{"formula": "zinc-blende GaAs", "sg": "F-43m", "case": "interstitial H, charge 0, spin 1/2, about C3v symmetry", "xc": "HSE06", "remark": "this charge is never the stable one", "combined contribution of all arsenic atoms to the net spin magnetisation [electrons]": 0.56, "combined contribution of all gallium atoms to the net spin magnetisation [electrons]": 0.29, "combined contribution of all hydrogen atoms to the net spin magnetisation [electrons]": 0.14}
{"formula": "β-Si3N4", "case": "N-site As, charge +1, spin 1/2, on the N site with 3 Si at a mean 1.73 Å, about C3h symmetry", "xc": "DD-PBE0 on HSE06 geometries", "remark": "this charge is never the stable one", "combined contribution of all arsenic atoms to the net spin magnetisation [electrons]": 0.61, "combined contribution of all nitrogen atoms to the net spin magnetisation [electrons]": 0.34, "combined contribution of all silicon atoms to the net spin magnetisation [electrons]": 0.05}